DFT results

Compound & Space group & Theory & Result \\
\hline
HfTaGe & No. 129 & r2SCAN & states at Fermi level with spin-orbit coupling 0.36 per eV per atom \\
Pd8CuZn2 & No. 12 & r2SCAN & volume 14 Å³ per atom \\
Zr6PtBi2 & P-62m & r2SCAN & electrons per atom (filled shells, Bi 6p) 3.6; band centre from the Fermi level (filled shells, Bi 6p) -3.56 eV \\
AlPSe3S & No. 1 & r²SCAN+rVV10 shifted to the HSE06 gap & refractive index at 589 nm (at 25° from c) 2.54; refractive index at 589 nm (at 37° from b) 2.60; refractive index at 589 nm (at 30° from a) 2.64 \\